Computed values

Experiment gives Mo3Al (Pm-3n) a superconducting temperature of 0.6 K (A15). When Cr3Si-type Mo3Al is calculated with anisotropic Eliashberg theory in PBEsol, the superconducting transition temperature from anisotropic Eliashberg theory is 0.0 K.
Measurements on Mo3Pt (Pm-3n) find a superconducting temperature of 4.56 K (A15). We ran anisotropic Eliashberg theory in PBEsol on A15 Mo3Pt (Pm-3n) and found that its superconducting transition temperature from anisotropic Eliashberg theory is 9.2 K.
We ran anisotropic Eliashberg theory in PBEsol on Ir2ZnB2 (I4/mmm) and found that its superconducting transition temperature from anisotropic Eliashberg theory is 0.0 K.